Simulation summary

| crystal | symmetry | method | lattice constant a [Å] | lattice constant b [Å] | lattice constant c [Å] | density [g/cm³] | mean distance to the nearest neighbour [Å] | β of the conventional cell [°] |
|---|---|---|---|---|---|---|---|---|
| In₂GaN₃ | Cm | DFT (PBE) | 12.76 | 3.447 | 8.205 | 6.503 | 2.056 | 104.8 |